{"compound": "threefold-coordinated Si atom with one dangling bond and three O neighbours, near the interface between SiO₂ and Si(001)", "system": "3.1 Å into the amorphous SiO2 from interface 1, total charge 0, reaction: Si-H + H2O → Si-OH + H2", "method": "HSE", "remark": "one path at one site in one model; not checked against measurements", "forward barrier [eV]": 1.76, "reverse barrier [eV]": 2.40, "reaction energy (final less initial state) [eV]": -0.65}